[ZrCl<sub>5</sub>(H<sub>2</sub>O)]⁻ dissolved in water, octahedral, spin multiplicity 1 / B3LYP-D4/C-PCM with no outer waters / min. bond length (Zr-Cl) 2.424 Å / d<sub>max</sub>(Zr–Cl) 2.484 Å / d(Zr–OH2) 2.292 Å